With rev-vdW-DF2//r2SCAN+rVV10, we obtain for the reaction Ru(CO)3(dmbd·H)* + H2 → RuH(CO)3* + dmbd·H2 on amorphous WO3 with 4.1 OH per nm² (a model of tungsten's native oxide), carrying the product of O-H* + Ru(dmbd)(CO)3 → O-Ru(CO)3(dmbd·H)* (1.46 nm² cell) (remark: not checked against measurements; one patch of a glass that a learned potential made; the gaseous product is hardly bound there) a reaction energy before product desorption, relative to the separated reactants of 0.43 eV.

With r2SCAN+rVV10, we obtain for the reaction [C2H4S2]H* + Hf(NMe2)4 → [C2H4S2]Hf(NMe2)3* + HNMe2 (Hf(NMe2)4 = tetrakis(dimethylamido)hafnium) at a full inhibitor layer of 1,2-ethanedithiol (bound by ethanedithiol + NH2* → C2H5S2* + NH3; 3.4 per nm²), less one molecule per cell, on amorphous Si$_{3}$N$_{4}$ film surface with NH$_{2}$ and NH site densities of 4.3 and 4.3 nm⁻², respectively (1.16 nm² periodic slab model) (remark: not checked against measurements; its edge-sharing tetrahedra may be unusually reactive; one patch of a glass that a learned potential made; the reference layer relaxed to a lower form; the slab has a lower form) a ΔE$_{TS}$ (vs. separated reactants) of -0.75 eV, an activation barrier from the adsorbed state of 0.22 eV, a reaction energy before product desorption, relative to the separated reactants of -1.66 eV and a reaction energy from the separated reactants to the separated products of -1.09 eV.